{"compound": "SnGe10Si", "space_group": "P3m1", "system": "neutral Ge vacancy (site 9 of 10), 48-atom cell, from the pure elements", "method": "PET-OMat-S (machine-learned potential)", "E_f [eV]": 2.26}
{"compound": "Ga3Al3P4As2", "space_group": "P-4m2", "system": "neutral Al vacancy (next to 4 P), 24-atom cell, from the pure elements", "method": "PET-OMat-S+D3(BJ) (machine-learned potential)", "E_f [eV]": 4.82}
{"compound": "trigonal Ti3FeS6", "space_group": "P-31c, No. 163", "system": "neutral Fe antisite on the Ti site (site 2 of 2), 40-atom cell, from the pure elements", "method": "MACE-MPA-0 (machine-learned potential)", "E_f [eV]": 2.90}
{"compound": "HfTi5Ga6", "space_group": "Immm", "system": "neutral Hf-on-Ga antisite (next to 4 Ga, 2 Hf and 6 Ti), 36-atom cell, from the pure elements", "method": "DFT-r2SCAN", "E_f [eV]": 1.83}
{"compound": "Ca2Pd4InSb3", "space_group": "P-4m2", "system": "neutral Pd-on-Ca antisite, 30-atom cell, from the pure elements", "method": "r2SCAN+SOC", "remark": "doubtful: it includes the strain energy of another functional's geometry", "E_f [eV]": 3.12}
{"compound": "tetragonal rubidium tellurate", "space_group": "I4/mmm, No. 139", "system": "neutral Ar in an interstitial position, 35-atom cell, from the pure elements", "method": "r2SCAN+D3(BJ)", "E_f [eV]": 3.40}
{"compound": "monoclinic GeSi5", "space_group": "C2, No. 5", "system": "neutral Si antisite on the Ge site, 48-atom cell, Ge-rich", "method": "DFT-r2SCAN", "E_f [eV]": -0.03}
{"compound": "monoclinic Hf2Fe7", "space_group": "C2/m, No. 12", "system": "neutral Fe vacancy (site 3 of 3), 36-atom cell, Hf-rich", "method": "DFT-r2SCAN", "remark": "doubtful", "E_f [eV]": 2.12}
{"compound": "cubic ThOs2", "space_group": "Fd-3m, No. 227", "system": "neutral Th vacancy, 24-atom cell, Os-rich", "method": "DFT-PBEsol", "E_f [eV]": 2.90}
{"compound": "cubic cobalt phosphoselenide", "space_group": "P2_13, No. 198", "system": "neutral Co antisite on the Se site, 48-atom cell, from the pure elements", "method": "AM05", "remark": "doubtful: it includes the strain energy of another functional's geometry", "E_f [eV]": 3.39}
{"compound": "hexagonal Zr4GaGeC2", "space_group": "P-6m2, No. 187", "system": "neutral Ge vacancy, 32-atom cell, from the pure elements", "method": "MACE-MPA-0 (machine-learned potential)", "E_f [eV]": 1.87}
{"compound": "monoclinic MgCd2Te3", "space_group": "Cm, No. 8", "system": "neutral Te vacancy (site 5 of 6), 36-atom cell, from the pure elements", "method": "DFT-r2SCAN", "E_f [eV]": 3.13}
{"compound": "PdZn3", "space_group": "C2/m", "system": "neutral N interstitial, 32-atom cell, Pd-rich", "method": "DFT-PBEsol", "remark": "doubtful", "E_f [eV]": 1.80}
{"compound": "PtPdAgAl", "space_group": "P4mm", "system": "neutral Pd-on-Ag antisite, 32-atom cell, from the pure elements", "method": "PET-OMAD-S (machine-learned potential)", "E_f [eV]": 0.02}
{"compound": "cubic MnCo4In", "space_group": "F-43m, No. 216", "system": "neutral Co antisite on the Mn site, 24-atom cell, from the pure elements", "method": "DFT-r2SCAN", "E_f [eV]": 1.08}
{"compound": "CuHg2GaSe4", "space_group": "I-42m", "system": "neutral Cu-on-Ga antisite, 32-atom cell, from the pure elements", "method": "DFT-HSE06", "remark": "doubtful: it includes the strain energy of another functional's geometry", "E_f [eV]": 2.27}
{"compound": "tetragonal Pd9AuSn2", "space_group": "P4/mmm, No. 123", "system": "neutral Pd vacancy (site 4 of 4), 24-atom cell, from the pure elements", "method": "DFT-HSE06", "remark": "doubtful: it includes the strain energy of another functional's geometry", "E_f [eV]": 1.13}
{"compound": "cubic CoCuAl2", "space_group": "Fm-3m, No. 225", "system": "neutral Al antisite on the Cu site, 32-atom cell, from the pure elements", "method": "BEEF-vdW", "remark": "doubtful: it includes the strain energy of another functional's geometry", "E_f [eV]": 0.68}
{"compound": "monoclinic Na5GaGe2", "space_group": "P2_1/m, No. 11", "system": "neutral Ge vacancy (7-fold site), 32-atom cell, from the pure elements", "method": "DFT-HSE06", "remark": "doubtful: it includes the strain energy of another functional's geometry", "E_f [eV]": 1.49}
{"compound": "tetragonal Sc2In3", "space_group": "P4/m, No. 83", "system": "neutral In vacancy (next to 4 In and 8 Sc), 30-atom cell, Sc-rich", "method": "DFT-PBEsol", "E_f [eV]": 1.40}
{"compound": "monoclinic Al4NAs3", "space_group": "C2, No. 5", "system": "neutral H in an interstitial position, 48-atom cell, from the pure elements", "method": "PET-OMAD-S (machine-learned potential)", "E_f [eV]": -0.44}
{"compound": "monoclinic Hf2Sn2S5Te3", "space_group": "Cm, No. 8", "system": "neutral Sn self-interstitial, 36-atom cell, from the pure elements", "method": "MACE-MPA-0 (machine-learned potential)", "E_f [eV]": -0.31}
{"compound": "orthorhombic ZnInNO", "space_group": "Pca2_1, No. 29", "system": "neutral In vacancy, 32-atom cell, from the pure elements", "method": "DFT (LDA)", "remark": "doubtful: it includes the strain energy of another functional's geometry", "E_f [eV]": 6.82}
{"compound": "InGa4AsSb4", "space_group": "Cm", "system": "neutral As interstitial, 30-atom cell, from the pure elements", "method": "r2SCAN+D3(BJ)-ATM+SOC", "remark": "doubtful: it includes the strain energy of another functional's geometry", "E_f [eV]": 2.74}
{"compound": "HfWRuC", "space_group": "P-6m2", "system": "neutral H interstitial, 32-atom cell, from the pure elements", "method": "r2SCAN+rVV10", "remark": "doubtful: it includes the strain energy of another functional's geometry", "E_f [eV]": -0.50}
{"compound": "trigonal SrPdIn", "space_group": "P31m, No. 157", "system": "neutral In vacancy, 27-atom cell, from the pure elements", "method": "DFT-HSE06", "remark": "doubtful: it includes the strain energy of another functional's geometry", "E_f [eV]": 1.22}
{"compound": "K5PdO2Br", "space_group": "P4/mmm", "system": "neutral Pd-on-Br antisite, 36-atom cell, from the pure elements", "method": "DFT-r2SCAN", "E_f [eV]": 4.74}
{"compound": "Hf2SnS5Se", "system": "neutral Se antisite on the S site (site 2 of 5) in a sheet, 27-atom cell, from the pure elements", "method": "DFT (LDA)", "remark": "doubtful: it includes the strain energy of another functional's geometry", "E_f [eV]": 0.31}
{"compound": "rhombohedral Ti2V3Fe", "space_group": "R-3m, No. 166", "system": "neutral Ti antisite on the vanadium site, 24-atom cell, from the pure elements", "method": "DFT-HSE06", "remark": "doubtful: it includes the strain energy of another functional's geometry", "E_f [eV]": 0.53}
{"compound": "KScSeTe", "space_group": "R3m", "system": "neutral Se vacancy, 28-atom cell, from the pure elements", "method": "DFT-PBEsol", "E_f [eV]": 4.11}
{"compound": "orthorhombic LaAuAl", "space_group": "Imm2, No. 44", "system": "neutral La antisite on the Au site, 24-atom cell, from the pure elements", "method": "DFT-PBEsol", "E_f [eV]": 2.55}
{"compound": "tetragonal TaIrCoAl", "space_group": "P4mm, No. 99", "system": "neutral Al vacancy, 32-atom cell, from the pure elements", "method": "DFT-HSE06", "remark": "doubtful: it includes the strain energy of another functional's geometry", "E_f [eV]": 4.34}